Calculated properties

[HSE06] hexagonal MnRh6SiAs3 [P-6m2], neutral As on the Rh site (4-fold site), 33-atom host supercell: electronic DOS in a window of about ±0.4 eV centered on the Fermi energy = 0.345 states/eV per atom, spin polarization near E_F = -3.19 %, net μ_spin per cell = 14.56 μ_B, highest spin magnetic moment among all atomic sites = 4.624 μ_B
[r2SCAN+SOC] triclinic Hf3Ni7 [P-1], Ti substitutional on Hf (12-fold site), Ti doping level: 16.7%: electronic DOS in a window of about ±0.4 eV centered on the Fermi energy = 0.669 states/eV per atom
[r2SCAN] CsCl-type cobalt aluminide, B substitutional on Al, B doping level: 3.12% (remark: doubtful: the k-mesh, or the interpolation on it, may be too coarse): electronic DOS in a window of about ±0.4 eV centered on the Fermi energy = 0.436 states/eV per atom
[HSE06] triclinic Sr3PtSn3 [P-1], Ca substitutional on Sr (15-fold site), 1 out of 12: electronic DOS in a window of about ±0.4 eV centered on the Fermi energy = 0.329 states/eV per atom
[PBEsol] monoclinic Ti2Cd [C2/m]: electronic DOS in a window of about ±0.4 eV centered on the Fermi energy = 0.760 states/eV per atom
[LDA] Ge3SiC4 [Pm], neutral C-on-Ge antisite (1-fold site), 32-atom cell: electronic DOS in a window of about ±0.4 eV centered on the Fermi energy = 0.233 states/eV per atom
[HSE06] tetragonal RhAl3 [P4_2/mnm], neutral Rh on the Al site (8-fold site), 32-atom host supercell: electronic DOS in a window of about ±0.4 eV centered on the Fermi energy = 0.177 states/eV per atom
[PBEsol] cubic Sc6In2O [Fm-3m], neutral O vacancy, 36-atom host supercell: electronic DOS in a window of about ±0.4 eV centered on the Fermi energy = 1.041 states/eV per atom
[r2SCAN] orthorhombic MgHf3N [Cmcm], As substitutional on N, As doping level: 16.7%: electronic DOS in a window of about ±0.4 eV centered on the Fermi energy = 0.501 states/eV per atom
[LDA] hexagonal Zr5InPb3 [P6_3/mcm], Sn substitutional on In, 1 out of 4: electronic DOS in a window of about ±0.4 eV centered on the Fermi energy = 0.684 states/eV per atom
[PBEsol] tetragonal Mn2Fe2Ni3 [I4mm], Cu substitutional on Ni (next to 4 Mn and 8 Ni), Cu doping level: 6.67% (remark: doubtful): electronic DOS in a window of about ±0.4 eV centered on the Fermi energy = 1.181 states/eV per atom, spin polarization near E_F = 6.85 %, net μ_spin per cell = 24.01 μ_B, highest spin magnetic moment among all atomic sites = 2.472 μ_B
[r2SCAN] monoclinic VB3 [C2/m]: electronic DOS in a window of about ±0.4 eV centered on the Fermi energy = 0.172 states/eV per atom
[optB88-vdW] trigonal Al5BN3As3 [P3m1], Si substitutional on As (site 3 of 3), 1 out of 12: electronic DOS in a window of about ±0.4 eV centered on the Fermi energy = 0.123 states/eV per atom
[r2SCAN+rVV10] orthorhombic Sr4GaSi3 [Pmm2] (remark: doubtful: the average over energy may be far from the value at the Fermi level itself, and can even change the other way): electronic DOS in a window of about ±0.4 eV centered on the Fermi energy = 0.332 states/eV per atom
[LAK] rhombohedral Nb2Cr3Si [R-3m], neutral Cr vacancy, 24-atom host supercell: electronic DOS in a window of about ±0.4 eV centered on the Fermi energy = 0.683 states/eV per atom
[PBEsol] Ag3Al [C2/m], Ga substituting for Al, 1 in 8: electronic DOS in a window of about ±0.4 eV centered on the Fermi energy = 0.281 states/eV per atom